acid hydrolysis of the Si–O bond in the SiO₂ cluster model Si(OH)₂F-OSiH₃ by aqueous H₃O⁺ (explicit solvation by 4 further H2O, 1 mol dm⁻³ etchant, by an associative mechanism) was studied in ωB97M-V/C-PCM//B3LYP-D4 (remark: this method missed its lab check; probably too high, as the hydronium must stay beside the bond), where its Gibbs energy barrier at 25 °C (largest rise from the reactants or any minimum reached first) equals 87.1 kJ/mol and its log10 of the Eyring rate per bond in s⁻¹ (25 °C, 1 mol/L of etchant) equals -2.5.
HfCp2Me2 adsorbed on W(110), with half a layer of O in threefold hollows (2×1) (coverage 0.88 per nm², reacted: split into HfC11H13 (on O) and CH3 (on W), 1 Hf-C bond opened) was studied in r2SCAN+rVV10 (remark: not checked against measurements; other products may be lower), where its reactive adsorption energy from the gas (negative if exothermic) equals -2.17 eV.
Within GGA-PBEsol, Cr_Mo at the 1/2⟨111⟩ edge dislocation in Mo (space group Im3̄m) (slip vector 1/2⟨111⟩ on (110), line sense along ⟨112⟩, one defect per 7.7 Å of dislocation length) is found to have a distance from Cr to its nearest atom (in the bulk) of 2.68 Å and a Löwdin charge of Cr (in the bulk) of 0.32 e.
The reaction Hf(OtBu)4 → C16H35HfO4* + H* (by C-H scission; Hf(OtBu)4 = tetrakis(tert-butoxo)hafnium) at a full inhibitor layer of ethanol (bound by EtOH → C2H5O* + ½ H2; 5.7 per nm²), less one molecule per cell, on bare Ru(0001) (1.57 nm² cell) was studied in r2SCAN+rVV10 (remark: not checked against measurements; an unconfirmed saddle; the inhibitors move aside, over an unknown barrier), where its transition-state energy (relative to the separated reactants) equals 0.14 eV, its activation barrier (from the adsorbed state) equals 1.04 eV and its shift of the transition-state energy by the inhibitor (inhibited less uninhibited surface, each at its best site) equals 2.45 eV.
A surface Ir atom (bonded to 5 O; 1.3 Å below the surface's top heavy atom; one of 6 alike) of clean (110) surface of IrO₂ was studied in r2SCAN+rVV10 (remark: the thin slab distorts), where its shortest bond length Ir-O equals 1.93 Å and its longest bond length Ir-O equals 2.00 Å.
C2 adsorbed on Ni-terminated δ-Ni2Si(100) (axes b < a < c) was studied in RPBE//rev-vdW-DF2 (remark: the same calculation in rev-vdW-DF2 missed its lab check), where its formation energy (against CH4(g) and H2(g)) equals 4.37 eV.
The etch step (*N)2(*NH)SiF + NH3(g) → (*N)2SiF(NH2)···*NH2 (NH3 adding across the Si-N back bond (to *NH)) on β-Si3N4(0001) with 6.0 NH2 and 6.0 NH per nm² (1.50 nm² cell) was studied in HSE06-D3(BJ)//r2SCAN+rVV10 with a ωB97M-V cluster correction (remark: not checked against measurements), where its adsorption energy before reaction (negative if bound) equals -0.33 eV and its reaction energy (from the separated reactants to the product) equals 1.36 eV.
The reaction Ru(EtCp)2 → Ru(EtCp)* + EtCp* (Ru(EtCp)2 = bis(ethylcyclopentadienyl)ruthenium) at a full inhibitor layer of 1-hexyne (bound by BuCCH → C6H9* + ½ H2; 6.1 per nm²) on Cu(111) (clean surface) (1.48 nm² supercell, gas pressure 10 Pa) was studied in transition-state theory on r2SCAN+rVV10 (remark: not checked against measurements; a structure isn't fully relaxed; a surface atom is drawn up, over an unknown barrier; from a constrained structure, not a true saddle; its electronic state is in doubt; with estimated vibrations), where its log10 of the prefactor of the reaction from the adsorbed state in s⁻¹ (250 °C) equals 13.9 and its log10 of the rate constant of the reaction from the adsorbed state in s⁻¹ (250 °C) equals -44.4.
The point defect V_{Cu} in Cu₂Al₃ (space group P3̄m1) was studied in r²SCAN, where its relaxation volume (135-site supercell) equals -5.4 Å³.
Within r²SCAN, diffusion of the Si vacancy along the (113) twin boundary in C54 TiSi2 (with a the shortest axis and c the longest) (remark: not checked against measurements) is found to have a segregation energy from the same defect in bulk TiSi2 (negative if bound) of -1.80 eV.
Within B2GP-PLYP-D3(BJ)//ωB97X-D3(BJ), the electron-induced heterolysis Mo(CO)₅(PF₃) → Mo(CO)₅⁺ + PF₃⁻ in the gas phase (remark: not checked against measurements) is found to have a thermochemical threshold energy at 0 K of 10.53 eV.
A Cl atom (in Cl3Sn; bonded to Sn, and to Ir of the surface; one of 3 alike) of reacted SnCl4 (split into Cl3Sn (on Ir) and Cl (on Ir)) on bare Ir(111) slab (coverage 0.98 × 10¹⁴ cm⁻²) was studied in RPBE ΔSCF on r2SCAN+rVV10 geometries (remark: not checked against measurements; other products may be lower), where its core-level Cl 2p3/2 binding-energy shift (relative to Cl bonded to Sn in gaseous SnCl4, after adding the adsorbate-free surface's work function) equals -3.03 eV.